compound; symmetry; case; method; result; experimental value
Rb2Bi4Se7; P21/m; -; HSE06; theoretical band-gap energy 1.19 eV; -
monticellite (CaMgSiO4); Pnma; -; r2SCAN, Reuss's bound at 300 K; Reuss bulk modulus KR at room temperature (r2SCAN) 104.0 GPa; bulk modulus = 113 GPa (monticellite, single crystal, pressure derivative assumed 4, static compression XRD)
Ti2GaC MAX phase; P63/mmc; -; r2SCAN; "r2SCAN square-wire resistivity ρ (w = 8 nm, T = 300 K, any SOC correction included) 19.3 uOhm cm; τ_Drude (300 K, r2SCAN, SOC-corrected where applicable) 22.3 fs; ρph(77 K) from Ziman's formula (r2SCAN, with any SOC correction) 1.55 uOhm cm; ħω_p (r2SCAN, incl. any SOC correction) 3.87 eV; temperature coefficient of the phonon-limited resistivity at room temperature (r2SCAN, with any spin-orbit correction) 0.419 % per K; resistivity anisotropy ρ_max/ρ_min 4.91"; -
PbGeS2; Pmc21; (111) surface; r2SCAN+rVV10; γ_surf 0.48 J m-2; -
Bi4O5I2; P21/c; -; r2SCAN+rVV10; formation energy per atom -1.18 eV per atom; -
TlSn2Te3; P-3m1; -; r2SCAN+rVV10; "ρ 7.10 g/cm3; energy relative to competing phases 6 meV per atom; cohesive energy Ec 3.10 eV per atom; DOS at EF 0.50 per eV per atom"; -
Cu2CdSiSe3S; Cm; -; HSE06; theoretical minimum vertical gap between the valence and conduction bands 1.68 eV; -
Fe8Si; I4/mmm; -; r2SCAN+DMFT at 600 K with a fixed double counting; "change in resistivity ρ on lowering the assumed scattering rate from Γ to Γ/10 10 %; electronic thermal conductivity at 600 K from DMFT 18.9 W m-1 K-1"; -
AcAsO; P2221; -; r2SCAN; magnetic moment 0.00 μB per atom; -
ZnGa2GeN4; I-42m; -; strained cells' levels (r2SCAN, without spin-orbit coupling); hole deformation potential 1.3 eV; -
BaCdGeSe4; Ama2; -; r2SCAN+rVV10; compression modulus 33 GPa; -
SnAsTe3; R3m; -; optB88-vdW; "ρ 6.27 g/cm3; energy relative to competing phases 34 meV per atom; DOS at EF 0.57 per eV per atom"; -
Ni2HfSb; P63/mmc; -; r2SCAN; formation energy per atom -0.54 eV per atom; -
As2TeSe2; C2/m; -; rev-vdW-DF2; formation energy per atom -0.09 eV per atom; -
Na2Ni3O5; P-1; temperature: 300; r2SCAN+U; "4-phonon to total scattering rate ratio τ_4ph⁻¹/τ_tot⁻¹ for heat-carrying modes (phonon BTE, r2SCAN+U, 300 K) 7.8 %; r2SCAN+U BTE phonon MFP at 50% thermal conductivity accumulation at room temperature 27.0 nm"; -
Ba4CaZr5O15; P4/mmm; -; r2SCAN; atomic volume 14.7 Å³/atom; -